First-principles data

ωB97X-D3(BJ) predicts that gaseous CF3CH=CHCF3⁻ (doublet, anion of: (E)-1,1,1,4,4,4-hexafluoro-2-butene) has a smallest carbon-fluorine bond distance of 1.371 Å, a maximum C–F bond length of 1.409 Å, a minimum C-C bond length of 1.415 Å, a C-C bond length (max.) of 1.443 Å and a R_C–H of 1.083 Å.
ωB97X-D3(BJ) predicts that gaseous CF3OH (name: trifluoromethanol) has a smallest carbon-fluorine bond distance of 1.326 Å, a maximum C–F bond length of 1.346 Å, a carbon–oxygen distance of 1.347 Å and an oxygen–hydrogen distance of 0.965 Å.
ωB97X-D3(BJ) gives gaseous CF3CH2CHF2 (name: 1,1,1,3,3-pentafluoropropane) a smallest carbon-fluorine bond distance of 1.340 Å, a maximum C–F bond length of 1.360 Å, a R_C–H of 1.091 Å and a C–C bond distance of 1.516 Å.
ωB97X-D3(BJ) gives gaseous i-C3F7I⁺ (doublet, cation of: heptafluoro-2-iodopropane) a smallest carbon-fluorine bond distance of 1.314 Å, a maximum C–F bond length of 1.338 Å, a C–C bond distance of 1.563 Å and a R_C–I of 2.200 Å.
ωB97X-D3(BJ) gives gaseous CHF2CF2CH2F (name: 1,1,2,2,3-pentafluoropropane) a smallest carbon-fluorine bond distance of 1.359 Å, a maximum C–F bond length of 1.382 Å, a R_C–H of 1.092 Å, a minimum C-C bond length of 1.519 Å and a C-C bond length (max.) of 1.536 Å.